Calculated properties

According to PBE, Ti2W3Si4 (C2/m) has a DOS within ~0.2 eV of E_F of 0.547 states/eV per atom.
At the LDA level, NbSTe (P-6m2) (+3.6% shear strain between [1-100] and [0001]) shows a DOS within ~0.2 eV of E_F of 1.121 states/eV per atom.
According to PBE, HfMoN2 (P-6m2) has a DOS within ~0.2 eV of E_F of 0.271 states/eV per atom and a mean Fermi velocity ⟨v_F⟩ of 2.298 10⁵ m/s.
According to PBEsol+D3, PbSiGe6 (Amm2) (-0.8% uniaxial strain along [010]) (remark: doubtful: the k-mesh, or the interpolation on it, may be too coarse) has a DOS within ~0.2 eV of E_F of 0.063 states/eV per atom.
According to LAK, NbTaTiN3 (Imm2) (+1% uniaxial strain along [010]) has a DOS within ~0.2 eV of E_F of 0.356 states/eV per atom, a ΔE vs. the undeformed cell of 2.015 meV atom⁻¹ and an axial stress under uniaxial loading (tensile positive) of 5.303 GPa.
According to PW91, Zr2CN (C2/m) (+3.6% biaxial strain in the (001) plane, other dimensions held) has a DOS within ~0.2 eV of E_F of 0.283 states/eV per atom.
At the PBE level, PtNi2Pd2Si3 (Pm) (on the lattice of Pd2Ni2GeSi3) shows a DOS within ~0.2 eV of E_F of 0.505 states/eV per atom.
At the r2SCAN level, CoGaO3 (Pm-3m) shows a DOS within ~0.2 eV of E_F of 0.627 states/eV per atom and a spin polarization ratio near the Fermi energy of -65.59 %.